{"formula": "Fm-3m AgCl(100) on Pm-3m LaAlO3(100)", "xc": "r2SCAN+rVV10", "ideal work of separation (W_sep) [J/m²]": 1.05, "shortest film–substrate distance [Å]": 2.47, "interface dipole potential [eV]": 0.446}
{"formula": "Ag2GeS3(110) with a RbCl(100) overlayer", "xc": "r2SCAN+rVV10", "ideal work of separation (W_sep) [J/m²]": 0.259, "shortest film–substrate distance [Å]": 2.65, "interface dipole potential [eV]": -2.04}
{"formula": "MgTe(10-10) with a Ti(10-10) overlayer", "xc": "r2SCAN+rVV10", "remark": "this method failed a lab check: work of separation", "ideal work of separation (W_sep) [J/m²]": 1.70}
{"formula": "CaCO3(21-34) with a CaO2H2(0001) overlayer", "xc": "r2SCAN+rVV10", "ideal work of separation (W_sep) [J/m²]": 0.529, "shortest film–substrate distance [Å]": 1.81, "interface dipole potential [eV]": -1.46}
{"formula": "PtS(101) with a CdCl2(0001) overlayer", "xc": "r2SCAN+rVV10", "ideal work of separation (W_sep) [J/m²]": 0.351, "shortest film–substrate distance [Å]": 2.40, "interface dipole potential [eV]": -0.0672}
{"formula": "Fd-3m La2Hf2O7(110) on R-3c LaAlO3(10-14)", "xc": "r2SCAN+rVV10", "ideal work of separation (W_sep) [J/m²]": 1.04, "shortest film–substrate distance [Å]": 2.04, "interface dipole potential [eV]": -0.673}
{"formula": "P63/mmc Hf(0001) on P6/mmm YCu5(0001)", "xc": "r2SCAN+rVV10", "ideal work of separation (W_sep) [J/m²]": 3.64, "shortest film–substrate distance [Å]": 2.52, "Φ(Hf) − Φ(YCu5) [eV]": -0.134}
{"formula": "P21/c Bi2O3(10-1) on Pm-3m SrTiO3(100)", "xc": "r2SCAN+rVV10", "ideal work of separation (W_sep) [J/m²]": 1.11, "shortest film–substrate distance [Å]": 1.86, "interface dipole potential [eV]": -1.07}
{"formula": "ScAl3(110) with a FeNi3(110) overlayer", "xc": "r2SCAN+rVV10", "ideal work of separation (W_sep) [J/m²]": 3.66, "shortest film–substrate distance [Å]": 2.25, "Φ(FeNi3) − Φ(ScAl3) [eV]": 0.300}
{"formula": "AgScSe2(10-10) with a GaP(111)B overlayer", "xc": "r2SCAN+rVV10", "ideal work of separation (W_sep) [J/m²]": 0.869, "shortest film–substrate distance [Å]": 2.25}
{"formula": "SiGe(110) with a GaF3(10-14) overlayer", "xc": "r2SCAN+rVV10", "ideal work of separation (W_sep) [J/m²]": 1.39, "shortest film–substrate distance [Å]": 1.66, "interface dipole potential [eV]": 1.44}
{"formula": "Mo5Ge3(110) with an Au(111) overlayer", "xc": "r2SCAN+rVV10", "ideal work of separation (W_sep) [J/m²]": 2.93, "shortest film–substrate distance [Å]": 2.69, "Φ(Au) − Φ(Mo5Ge3) [eV]": 0.854}
{"formula": "AgScSe2(10-10) with a cubic ZnS(111)A overlayer", "xc": "r2SCAN+rVV10", "ideal work of separation (W_sep) [J/m²]": 1.13, "shortest film–substrate distance [Å]": 2.39, "interface dipole potential [eV]": -0.996}
{"formula": "SnTe(100) with a KBr(100) overlayer", "xc": "r2SCAN+rVV10", "ideal work of separation (W_sep) [J/m²]": 0.345, "shortest film–substrate distance [Å]": 3.50, "interface dipole potential [eV]": -0.902}
{"formula": "I41/a SrWO4(112) on P63mc CdSe(11-20)", "xc": "r2SCAN+rVV10", "ideal work of separation (W_sep) [J/m²]": 0.539, "shortest film–substrate distance [Å]": 2.28, "interface dipole potential [eV]": -0.0475}
{"formula": "KPrO2(0001) with a MgBr2(0001) overlayer", "xc": "r2SCAN+rVV10", "ideal work of separation (W_sep) [J/m²]": 0.169, "shortest film–substrate distance [Å]": 3.53, "interface dipole potential [eV]": 0.280}
{"formula": "ThO2(110) with a SrF2(110) overlayer, coincidence cell 2", "xc": "r2SCAN+rVV10", "ideal work of separation (W_sep) [J/m²]": 2.07, "shortest film–substrate distance [Å]": 2.51, "interface dipole potential [eV]": -0.231}
{"formula": "trigonal La2O3(0001) with a Ti(0001) overlayer", "xc": "r2SCAN+rVV10", "remark": "this method failed a lab check: work of separation", "ideal work of separation (W_sep) [J/m²]": 2.12}
{"formula": "MgAl2C2(10-11) with a hexagonal GaN(10-10) overlayer", "xc": "r2SCAN+rVV10", "ideal work of separation (W_sep) [J/m²]": 1.52, "shortest film–substrate distance [Å]": 1.91, "interface dipole potential [eV]": 0.591}
{"formula": "CaS(100) with an AlB2-type YSi2(10-10) overlayer, coincidence cell 2", "xc": "r2SCAN+rVV10", "remark": "this method failed a lab check: work of separation", "ideal work of separation (W_sep) [J/m²]": 0.523}
{"formula": "SrSnO3(010) with a Ti3AlN(100) overlayer", "xc": "r2SCAN+rVV10", "remark": "this method failed a lab check: work of separation", "ideal work of separation (W_sep) [J/m²]": 2.95}
{"formula": "CdZnTe2(100) [zincblende (110)] with a BaF2(110) overlayer", "xc": "r2SCAN+rVV10", "ideal work of separation (W_sep) [J/m²]": 0.589, "shortest film–substrate distance [Å]": 2.03, "interface dipole potential [eV]": -1.64}
{"formula": "InGaZnO4(11-20) with a hexagonal La(0001) overlayer", "xc": "r2SCAN+rVV10", "remark": "this method failed a lab check: work of separation", "ideal work of separation (W_sep) [J/m²]": 3.14}
{"formula": "AlNbO4(20-1) with a SnO(001) overlayer", "xc": "r2SCAN+rVV10", "ideal work of separation (W_sep) [J/m²]": 0.307, "shortest film–substrate distance [Å]": 3.05, "interface dipole potential [eV]": -0.147}